Computed values

At the PBEsol on HSE06 geometries level, an Ir substitutional on Si in 3C-SiC (F$\bar{4}$3m) (3C polytype, charge 0, spin 1/2, about Cs symmetry, nucleus: C with 4 Si at 1.88 to 1.89 Å, 4.77 Å from the atom with the most spin, mean of 2 alike, the 2nd highest in isotropic coupling's size of 4 such) (remark: probably depends on the cell's size) shows an isotropic ¹³C hyperfine coupling a of 12.5 MHz, an axial ¹³C hyperfine coupling b (A∥ = a + 2b) of 0.59 MHz and a net spin on the atom (in its Voronoi cell) of 0.008 electrons.
According to DD-PBE0 on HSE06 geometries, a Ni substitutional in C (Fd$\bar{3}$m) (charge +1, spin 1/2, about C2v symmetry, nucleus: C with 4 C at 1.47 to 1.55 Å, 2.59 Å from the atom with the most spin, mean of 2 alike) has an isotropic ¹³C hyperfine coupling a of -4.66 MHz, an axial ¹³C hyperfine coupling b (A∥ = a + 2b) of 2.31 MHz and a net spin on the atom (in its Voronoi cell) of 0.013 electrons.